DFT results

- HfZrN2 in #187: DFT (PBEsol) elastic constant C33 564.7 GPa, elastic constant C44 138.2 GPa, isotropic Poisson ratio (VRH) 0.242, polycrystalline longitudinal sound velocity 6.867 km/s, transverse sound velocity v_t of the polycrystalline aggregate 4.005 km/s, Debye temperature derived from elastic moduli 584.8 K
- AlIn2GaO6 in #146: DFT (PBE) elastic constant C33 230.8 GPa, elastic constant C44 67.80 GPa, ω_max(Γ) of the simulation cell 629.3 cm⁻¹, ΔH_mix relative to AlGa3O6 (R3) and AlIn3O6 (R3) 11.14 meV atom⁻¹, isotropic Poisson ratio (VRH) 0.290, polycrystalline longitudinal sound velocity 6.494 km/s
- PtCu4 in R-3m: DFT-LDA elastic constant C33 337.8 GPa, elastic constant C44 58.85 GPa
- TiMoN in #109: DFT (PBEsol) elastic constant C33 171.5 GPa, elastic constant C44 91.43 GPa
- NaAlSSe in #160: DFT-LDA elastic constant C33 98.28 GPa, elastic constant C44 32.77 GPa
- InAlNSb in #156: DFT (PBEsol) elastic constant C33 139.9 GPa, elastic constant C44 20.07 GPa, isotropic Poisson ratio (VRH) 0.354, polycrystalline longitudinal sound velocity 4.322 km/s, transverse sound velocity v_t of the polycrystalline aggregate 2.052 km/s, Debye temperature derived from elastic moduli 246.2 K
- NbW4 in #139: DFT (PBEsol) elastic constant C33 501.3 GPa, elastic constant C44 128.3 GPa, isotropic Poisson ratio (VRH) 0.296, polycrystalline longitudinal sound velocity 5.298 km/s, transverse sound velocity v_t of the polycrystalline aggregate 2.852 km/s, Debye temperature derived from elastic moduli 376.3 K
- PbCdSeTe in #160: DFT-LDA elastic constant C33 80.52 GPa, elastic constant C44 30.58 GPa, isotropic Poisson ratio (VRH) 0.317
- Rb5Ca2As3 in #139: r2SCAN meta-GGA elastic constant C33 36.04 GPa, elastic constant C44 10.58 GPa, isotropic Poisson ratio (VRH) 0.245, polycrystalline longitudinal sound velocity 3.372 km/s, transverse sound velocity v_t of the polycrystalline aggregate 1.958 km/s, Debye temperature derived from elastic moduli 195.6 K
- TaNbC in #156: DFT (PBEsol) elastic constant C33 484.4 GPa, elastic constant C44 107.5 GPa, isotropic Poisson ratio (VRH) 0.284, polycrystalline longitudinal sound velocity 6.070 km/s, transverse sound velocity v_t of the polycrystalline aggregate 3.334 km/s, Debye temperature derived from elastic moduli 462.2 K
- Ta2Nb2C3 in #160: DFT (PBEsol) elastic constant C33 513.0 GPa, elastic constant C44 122.5 GPa
- Sc3CuS3Te2 in P-62m: DFT (PBE) elastic constant C33 54.71 GPa, elastic constant C44 0.89 GPa, ω_max(Γ) of the simulation cell 367.3 cm⁻¹, isotropic Poisson ratio (VRH) 0.451
- LaSiGeNbO8 in #119: r2SCAN meta-GGA elastic constant C33 389.6 GPa, elastic constant C44 64.68 GPa, ω_max(Γ) of the simulation cell 1034 cm⁻¹, isotropic Poisson ratio (VRH) 0.330, polycrystalline longitudinal sound velocity 7.422 km/s, transverse sound velocity v_t of the polycrystalline aggregate 3.738 km/s
- Cd8Se3STe4 in #156: DFT (PBEsol) elastic constant C33 80.13 GPa, elastic constant C44 11.30 GPa, ω_max(Γ) of the simulation cell 276.6 cm⁻¹, isotropic Poisson ratio (VRH) 0.383, polycrystalline longitudinal sound velocity 3.425 km/s, transverse sound velocity v_t of the polycrystalline aggregate 1.492 km/s
- RbTiPBr2 in P-6m2: DFT (PBEsol) elastic constant C33 83.80 GPa, elastic constant C44 21.06 GPa, isotropic Poisson ratio (VRH) 0.400
- Ta2W2Mo in I4mm: DFT (PBE) elastic constant C33 416.8 GPa, elastic constant C44 94.32 GPa, isotropic Poisson ratio (VRH) 0.320, polycrystalline longitudinal sound velocity 4.909 km/s, transverse sound velocity v_t of the polycrystalline aggregate 2.528 km/s, Debye temperature derived from elastic moduli 329.4 K
- Cu2CdTiS4 in #121: DFT (PBEsol) elastic constant C33 100.3 GPa, elastic constant C44 20.73 GPa
- IrRhNiAl3 in #99: DFT (PBE) elastic constant C33 221.3 GPa, elastic constant C44 117.5 GPa
- Be5Zr in #191: DFT (PBE) elastic constant C33 269.3 GPa, elastic constant C44 160.0 GPa, isotropic Poisson ratio (VRH) 0.154, polycrystalline longitudinal sound velocity 8.768 km/s, transverse sound velocity v_t of the polycrystalline aggregate 5.609 km/s, Debye temperature derived from elastic moduli 840.9 K
- alpha-SnO in P4/nmm: DFT-LDA elastic constant C33 47.91 GPa, elastic constant C44 31.27 GPa, isotropic Poisson ratio (VRH) 0.227
- CdMgZn4Se6 in #156: DFT-LDA elastic constant C33 121.2 GPa, elastic constant C44 17.30 GPa, ω_max(Γ) of the simulation cell 329.1 cm⁻¹, ΔH_mix relative to CdZn5Se6 (P3m1) and CdMg5Se6 (P3m1) 7.010 meV atom⁻¹
- Bi2Sb4Te9 in P-3m1: PBE+D3(BJ) elastic constant C33 50.85 GPa, elastic constant C44 36.78 GPa, isotropic Poisson ratio (VRH) 0.242
- ZnSnO3 in #155: DFT (PBE) elastic constant C33 230.8 GPa, elastic constant C44 46.80 GPa, isotropic Poisson ratio (VRH) 0.350, polycrystalline longitudinal sound velocity 5.815 km/s, transverse sound velocity v_t of the polycrystalline aggregate 2.792 km/s, Debye temperature derived from elastic moduli 409.3 K
- HfZrAl6 in #107: DFT (PBEsol) elastic constant C33 213.7 GPa, elastic constant C44 87.43 GPa